Simulation summary

H diffusion along the coherent interface of Ir(111) with Ru(0001), near-coincidence match 1:1, rotated through 0°, Ru layer strained in plane by 0.5% and 0.5% / PBEsol (remark: the same calculation in r2SCAN missed its lab check; an idealized interface; the defect probably lies lower away from the interface) / Em of interstitial H along [1̄01]: 0.47 eV / Em of interstitial H along [12̄1]: 0.47 eV
H diffusion along the Σ11 (332)[1-10] symmetric tilt grain boundary in bcc Mo / PBEsol (remark: the same calculation in r2SCAN missed its lab check) / Em of interstitial H along [11̄0]: 0.81 eV / Em of interstitial H along [113̄]: 0.31 eV